First-principles data

Task: estimate the HSE06 result for Ta4VW (#47) (m/n superlattice, m = 1, n = 1).
Answer: formation energy per atom -0.02 eV atom⁻¹

Q: What does PBEsol give for Ba4Sb2Sn2AsP (#6) (m/n superlattice, m = 1, n = 1)?
A: The calculated VBM–CBM gap is 0.00 eV.

Task: estimate the PBEsol result for ScNbO4 (#18).
Answer: polycrystalline shear wave velocity 4.001 km/s and elastic Debye temperature θD 589.5 K

Task: estimate the SevenNet-0 (machine-learned potential) result for KNaIn2As2 (#8) (m/n superlattice, m = 1, n = 1).
Answer: formation energy per atom -0.41 eV atom⁻¹

Task: estimate the rev-vdW-DF2 result for HfTiSeTe3 (#6).
Answer: density of states within about 0.4 eV of the Fermi energy 0.434 states/eV per atom

Task: estimate the HSE06 result for Rb2KCu3AsP (R3m).
Answer: volume per atom 26.8 Å³/atom

Task: estimate the PBEsol result for HfZrNi2Au2Al2 (#164) (m/n superlattice, m = 2, n = 2).
Answer: density of states within about 0.4 eV of the Fermi energy 0.468 states/eV per atom

Task: estimate the PET-MAD-S 1.6+D3(BJ) (machine-learned potential) result for Rb2Zn2AsP (#187) (m/n superlattice, m = 1, n = 1).
Answer: GH 28.17 GPa, Young's modulus E in the Hill approximation 68.11 GPa, highest Gamma-point phonon wavenumber of the calculated cell 290.4 cm-1, polycrystalline Poisson's ratio ν (Hill average) 0.209, longitudinal wave velocity of the polycrystalline aggregate 4.237 km/s and polycrystalline shear wave velocity 2.570 km/s

Q: What does HSE06 give for AgIn (#62)?
A: The calculated VBM–CBM gap is 0.00 eV.

Q: What does PBEsol give for Y2Co4SiGe (#12) (m/n superlattice, m = 2, n = 2)?
A: The volumetric mass density is 7.007 g/cc, the nearest-neighbor distance averaged over all atoms is 2.400 Å, the unit-cell edge length a is 16.46 Å, the b lattice parameter is 3.886 Å, the cell length c is 7.622 Å and the lattice angle β of the conventional cell is 90.02 deg.

Q: What does LDA give for Sc4Cu2ZnAl (#166)?
A: The density of states within about 0.4 eV of the Fermi energy is 0.937 states/eV per atom.

Q: What does r2SCAN give for ZrTa3AlSn (#39) (m/n superlattice, m = 1, n = 1)?
A: The volume per atom is 19.1 Å³/atom.

Task: estimate the PBEsol result for Mo2Ag2CuAl3 (#99).
Answer: formation energy per atom 0.10 eV atom⁻¹

Task: estimate the r2SCAN result for Mg3Cd3Se2Te4 (#8).
Answer: electron band mass 0.15 m_e

Q: What does r2SCAN give for Fe4Ti2SiGe (#123) (m/n superlattice, m = 3, n = 3)?
A: The directional harmonic mean hole mass ⟨1/mh*⟩⁻¹ is 0.442 m_e.

Q: What does SOGGA give for Fe4RbKSe4 (#123) (m/n superlattice, m = 1, n = 1)?
A: The density of states within about 0.4 eV of the Fermi energy is 0.638 states/eV per atom, the spin polarisation near the Fermi level is 15.98 % and the maximum atom-resolved spin moment is 2.726 Bohr magnetons.

Q: What does PET-OMat-S (machine-learned potential) give for NdCo2In (#51)?
A: The formation energy per atom is -0.21 eV atom⁻¹.

Q: What does PBEsol give for LaPrCu2O6 (#155) (m/n superlattice, m = 1, n = 1)?
A: The volume per atom is 11.2 Å³/atom.

Task: estimate the PBEsol result for Ba2SrMgS4 (#10).
Answer: directional harmonic mean hole mass ⟨1/mh*⟩⁻¹ 0.488 m_e

Q: What does GAM give for Zr6GeBi2 (#174) (remark: doubtful: it relaxed to a cell whose proportions differ from the given one's by over 8%)?
A: The density of states within about 0.4 eV of the Fermi energy is 0.797 states/eV per atom.

Q: What does RPA@r2SCAN give for Pt2AuZn (#123)?
A: The formation energy per atom is -0.30 eV atom⁻¹.

Q: What does r2SCAN give for Zn2Sn2Ge2P2BiAs (#1) (m/n superlattice, m = 2, n = 2)?
A: The volume per atom is 23.4 Å³/atom.

Task: estimate the r2SCAN result for Tl2Al2P2SbAs (#25) (m/n superlattice, m = 1, n = 1).
Answer: directional harmonic mean hole mass ⟨1/mh*⟩⁻¹ 0.076 m_e

Task: estimate the r2SCAN+rVV10 result for YNi2B2C (#139).
Answer: density of states within about 0.4 eV of the Fermi energy 0.413 states/eV per atom